Calculated properties

Formula, Case, Theory, Remark, Result
amorphous Al2O3 with 7.2 OH per nm², "reaction [C6H5O]* + MoO2Cl2 → Cl* + [C6H5O]MoO2Cl at a full inhibitor layer of phenol (bound by phenol + OH* → C6H5O* + H2O; 3.6 per nm²), less one molecule per cell,, 1.11 nm² cell", rev-vdW-DF2//r2SCAN+rVV10, not checked against measurements; one patch of a glass that a learned potential made; the slab has a lower form, adsorbed-product state energy with respect to the isolated reactants -0.56 eV; ΔEr for non-interacting reactants going to non-interacting products 0.45 eV
reaction cymene* → cyclo[C(CH(CH2)(CH3))CHCHC(CH3)CHCH]* + H* on Ru(10-15), cymene: p-cymene, optB88-vdW//rev-vdW-DF2, not checked against measurements, "energy change of the surface reaction, each species adsorbed on its own -0.37 eV"
"loss of one H atom from adsorbed CH₂NH₂ to the Cu(111) surface, leaving CH₂NH* and H*", -, rev-vdW-DF2, not checked against measurements, "energy change of the surface reaction, each species adsorbed on its own 0.11 eV"
HCOOH(a) → HCO(a) + OH(a) on bromine-precovered molybdenum (110) at 5.3 Br nm⁻², in-plane cell area 1.12 nm², RPBE//rev-vdW-DF2, "not checked against measurements; the layer rearranges into a higher form than its reference, and a lower one may exist", "energy change of the surface reaction, each species adsorbed on its own -1.20 eV"
the reaction cyclo[C(CCH2)CHCHCHCH]* → cyclo[C(CCH)CHCHCHCH]* + H* on Al/Ir-terminated IrAl(110), -, optB88-vdW//rev-vdW-DF2, not checked against measurements, "energy change of the surface reaction, each species adsorbed on its own -0.07 eV"
amorphous-phase Hf₂Si₂O₅N₂, "reaction Hf-O + HF → Hf-F + H-O of one molecule with one Hf-O bond, at one 1.89 Å bond picked as typical, with the attacked Hf bonded to 3 O and 2 N, and the leaving O to 1 Si and 1 Hf at an angle of 157° to the bond", r2SCAN on r2SCAN+rVV10 geometries, the same calculation in r2SCAN+rVV10 missed its lab check on reaction energies; a learned potential made the glass; the search is unsure in glasses with a metal; the attacked bond doesn't fully break, ΔEr with respect to the isolated gas molecule and the empty glass host (exothermic if < 0) -0.15 eV
dissociation of adsorbed CH₂CH into adsorbed CH₂C and H on the Al/Rh-terminated RhAl(110) surface, -, r2SCAN+rVV10//rev-vdW-DF2, not checked against measurements, "energy change of the surface reaction, each species adsorbed on its own 0.15 eV"
otherwise H-passivated Si(001)-2×1 surface with rebonded SB steps, "reaction BH2* + H* → BH* + H2(g) (elimination from an adsorbed fragment; the group's H leaves with the other site's H) at two neighbouring rebonded atoms at a step's foot (Si-BH2 and Si-H), A = 4.73 nm² per surface cell", rev-vdW-DF2//r2SCAN+rVV10, not checked against measurements; the initial surface has a lower form; the surface rearranged as it relaxed, "overall reaction energy to separated products, best site found 0.76 eV"
the reaction Al(N(CH3)2)I* → Al(N(CH3)2)* + I* on Al-terminated Al3Ti(110), -, rev-vdW-DF2, this method puts whole depositions too far uphill, "energy change of the surface reaction, each species adsorbed on its own 0.78 eV"
SiH₃I* → SiH₂I* + H* on the Si-terminated tetragonal WSi₂(112) surface, -, RPBE//rev-vdW-DF2, not checked against measurements, "energy change of the surface reaction, each species adsorbed on its own -1.19 eV"
Langmuir–Hinshelwood reaction between MoO₂(NH₂)Br₂* and H* giving MoO₂(NH₂)Br* and HBr* on Mo/N-terminated beta-Mo₂N(001), -, RPBE//rev-vdW-DF2, this method puts whole depositions too far uphill, "energy change of the surface reaction, each species adsorbed on its own 0.92 eV"
the reaction Ni(Me-amd)* → Ni* + Me-amd* on Al/Ni-terminated NiAl(110) precovered with 12.8 Al per nm², "0.94 nm² cell, Me-amd: N,N'-dimethylacetamidinate", RPBE//rev-vdW-DF2, this method puts whole depositions too far uphill, "energy change of the surface reaction, each species adsorbed on its own 0.22 eV"
elementary step CH₃C(CH₃)NH* → CH₃C(CH₃)N* + H* on Si-terminated MoSi₂(10-11) (hexagonal phase), -, optB88-vdW//rev-vdW-DF2, not checked against measurements, "energy change of the surface reaction, each species adsorbed on its own -0.19 eV"
clean W(110) surface, "reaction Mo(CO)6 → Mo(CO)6* (between the inhibitors) at a full inhibitor layer of butyl(dimethylamino)dimethylsilane (bound by SiMe2(nBu)(NMe2) → SiC8H20N* + ½ H2; 2.0 per nm²), A = 1.48 nm² per cell", rev-vdW-DF2//r2SCAN+rVV10, "not checked against measurements; the inhibitors move aside, over an unknown barrier", adsorbed-product state energy with respect to the isolated reactants -2.93 eV
the reaction CH3C(CH2)N* + O* → CH3C(CH)N* + OH* on Co(0001), -, RPBE//rev-vdW-DF2, not checked against measurements, "energy change of the surface reaction, each species adsorbed on its own 0.32 eV"
"a-SiOC (9 at.% C, H-free, Si₄₂C₁₀O₆₄ supercell)", "reaction Si-O + NH3 → Si-NH2 + H-O of one molecule with one Si-O bond, min. found across such bonds", rev-vdW-DF2 on r2SCAN+rVV10 geometries, the same calculation in r2SCAN+rVV10 missed its lab check on reaction energies; the glass is a bond-switching model, ΔEr with respect to the isolated gas molecule and the empty glass host (exothermic if < 0) -0.77 eV
amorphous SiO2 with 4.1 OH per nm², "reaction O-H* + (O)2Hf(C5H5)(NMe2)* → (O)3Hf(C5H5)* + HNMe2 (later ligand exchange; following O-H* + HfCp(NMe2)3 → O-Hf(C5H5)(NMe2)2* + HNMe2 and then O-H* + O-Hf(C5H5)(NMe2)2* → (O)2Hf(C5H5)(NMe2)* + HNMe2; the grafted Hf is bonded to two O of the surface), 1.45 nm² cell", RPBE//r2SCAN+rVV10, not checked against measurements; may be largely strain; one patch of a glass that a learned potential made, "reaction energy including product desorption -0.18 eV; ΔEr to the adsorbed product state, prior to desorption -0.38 eV; E_des of the gaseous product 0.20 eV"
otherwise H-covered Si(001)-2×1, "reaction Ge2H6(g) → GeH3* + GeH3* (dissociative adsorption; GeH3 goes to the Si atom and GeH3 to the Ge atom) at the two atoms of one dimer (bare Si and bare Ge), 2.36 nm² cell", r2SCAN+rVV10, not checked against measurements; other bonds change too; the product isn't quite the equation's, "overall reaction energy, from the separated reactants to the product -1.09 eV"
the reaction Rh(CH2CHCHCH2)(Cp)* → Rh(CH2CHCHCH)(Cp)* + H* on Rh(111), -, optB88-vdW//rev-vdW-DF2, this method puts whole depositions too far uphill, "energy change of the surface reaction, each species adsorbed on its own -0.61 eV"
surface reaction CH₃CH(CH₃)O* → CH₃C(CH₃)O* + H* on the Al-terminated γ-TiAl(110) surface, -, optB88-vdW//rev-vdW-DF2, not checked against measurements, "energy change of the surface reaction, each species adsorbed on its own 0.09 eV"
reaction (Cp)* → cyclo[CCHCHCHCH]* + H* on Si-terminated IrSi(011) (axes b < a < c), -, rev-vdW-DF2, not checked against measurements, "energy change of the surface reaction, each species adsorbed on its own 0.30 eV"
CHC(ads) → CH(ads) + C(ads) on mixed-terminated (Hf/N) HfN(100), -, optB88-vdW//rev-vdW-DF2, not checked against measurements; the program warned about an electronic state, "energy change of the surface reaction, each species adsorbed on its own 1.77 eV"
"amorphous SiO₂ (OH/Si = 1/6, modeled as Si₃₆O₇₅H₆)", "reaction Si-O + HF → Si-F + H-O of one molecule with one Si-O bond, one bond chosen as representative, 1.62 Å long, coordination 4 O at the attacked Si and 2 Si at the leaving O, angle at that O 131°", r2SCAN+rVV10, this method missed its lab check on reaction energies; the glass is a bond-switching model; the attacked bond doesn't fully break, ΔEr with respect to the isolated gas molecule and the empty glass host (exothermic if < 0) 0.13 eV
the reaction Ni(EtCp)2* → Ni(EtCp)* + (EtCp)* on Ni-terminated δ-Ni2Si(100) (axes b < a < c), -, RPBE//rev-vdW-DF2, this method puts whole depositions too far uphill, "energy change of the surface reaction, each species adsorbed on its own -1.74 eV"
NH₃* → NH₂* + H* on the Si-terminated TaSi₂(10-12) surface, -, optB88-vdW//rev-vdW-DF2, not checked against measurements, "energy change of the surface reaction, each species adsorbed on its own -0.69 eV"
amorphous Ta₂O₅ with 4.7 OH/nm², "reaction [C4H9S]* + Hf(NMe2)4 → NMe2* + [C4H9S]Hf(NMe2)3 (Hf(NMe2)4 = tetrakis(dimethylamido)hafnium) at a full inhibitor layer of butanethiol (bound by BuSH + OH* → C4H9S* + H2O; 3.1 per nm²), less one molecule per cell,, A = 1.27 nm² per cell", ωB97M-V//r2SCAN+rVV10, not checked against measurements; one patch of a glass that a learned potential made; the slab has a lower form, adsorbed-product state energy with respect to the isolated reactants -1.71 eV; ΔEr for non-interacting reactants going to non-interacting products -0.26 eV
amorphous HfO₂ with 6.7 OH/nm², "reaction O-H* + Ru(EtCp)2 → O-Ru(EtCp)* + EtCpH (Ru(EtCp)2 = bis(ethylcyclopentadienyl)ruthenium) at a full inhibitor layer of acetylacetone (enol) (bound by Hacac + OH* → C5H7O2* + H2O; 3.3 per nm²), A = 1.19 nm² per cell", r2SCAN+rVV10, "not checked against measurements; a surface atom is drawn up, over an unknown barrier; one patch of a glass that a learned potential made", adsorbed-product state energy with respect to the isolated reactants 3.21 eV; ΔEr for non-interacting reactants going to non-interacting products 4.10 eV
a-Si₃N₄ with 4.3 NH₂/nm² and 4.3 NH/nm², "reaction N-H* + BuCCH → N-(BuCCH·H)* (BuCCH = 1-hexyne), A = 1.16 nm² per cell", HSE06-D3(BJ)//r2SCAN+rVV10, not checked against measurements; its edge-sharing tetrahedra may be unusually reactive; one patch of a glass that a learned potential made; the slab has a lower form, adsorbed-product state energy with respect to the isolated reactants -2.00 eV
the reaction CH3CNHCH* → CH3CNCH* + H* on Ir(111), -, optB88-vdW//rev-vdW-DF2, not checked against measurements, "energy change of the surface reaction, each species adsorbed on its own 0.60 eV"
SiBr₃I* → SiBr₃* + I* on Si-terminated TiSi(210) (b < c < a), -, rev-vdW-DF2, not checked against measurements, "energy change of the surface reaction, each species adsorbed on its own -1.96 eV"
"Cu₂O(100) model of the Cu native oxide, with 5.6 bridging OH sites per nm²", "reaction OH* + BuSH → SBu* + H2O (BuSH = butanethiol), A = 1.43 nm² per cell", r2SCAN+rVV10, not checked against measurements, ΔEr for non-interacting reactants going to non-interacting products -1.26 eV
dimer-reconstructed Ge(100)-(2×1) surface with each dimer atom capped by one Cl, "etch step (*Ge)GeCl3 → *GeCl + GeCl2(g) (GeCl2 leaving; once the site has reacted with 2 HCl), surface area of 1.28 nm² per cell", HSE06-D3(BJ)//r2SCAN+rVV10 with a CCSD(T) cluster correction, not checked against measurements; includes the strain of a crowded layer, reaction energy with the products still adsorbed 0.15 eV